Calculated properties

amorphous As49Se51 by r2SCAN+rVV10 (remark: a learned potential made the glass) -> harmonic heat capacity at 500 K 0.318 kJ/(kg K), harmonic heat capacity at 600 K 0.320 kJ/(kg K)